Simulation summary

| crystal | space group | theory | remark | energy of mixing ΔE_mix (reference states: LaInO3 and LaGaO3, both in space group Imma) [meV atom⁻¹] |
|---|---|---|---|---|
| La2InGaO6 | C2/m, #12 | AM05 | doubtful: it includes the strain energy of another functional's geometry | 15.07 |